r2SCAN run on Cu (Fm-3m, No. 225), cleavage along a (100) plane doped with Sb at Cu sites, Sb areal density 3.92 nm⁻², i.e. 1 per 4 in-plane primitive cells, uncharged cell, interlayer spacing 1.79 Å at the cut (remark: not checked against measurements) finished: Griffith work of fracture after relaxation (both fracture surfaces together) = 2.25 J/m2